Computed values

Calculations on Sb substituting for Ge (site 1 of 2) in germanium(IV) selenide (Fdd2, #43) (on 1 of 12 sublattice sites) with PBE yield a net spin moment of the cell of 1 μB and a largest spin moment on one atom of 0.270 μB.
Calculations on a neutral Sc vacancy in ScInAlN₃ (P3m1, #156) (24-atom simulation cell) with r2SCAN (remark: doubtful) yield a net spin moment of the cell of 2.953 μB.
With PBEsol, we obtain for Sn substituting for Sb in a sheet of BiSbTe₃ (on 1 of 4 sublattice sites) (remark: doubtful: the moment doesn't fit the electron count, so bands are partly filled on this k-mesh) a net spin moment of the cell of 0.642 μB and a largest spin moment on one atom of 0.087 μB.
Calculations on Cl substituting for Te (next to 3 Ga) in InGaTe2 (P-6m2) (1 in 16) with PBE+D3(BJ) (remark: doubtful) yield a net spin moment of the cell of 0.102 μB and a largest spin moment on one atom of 0.009 μB.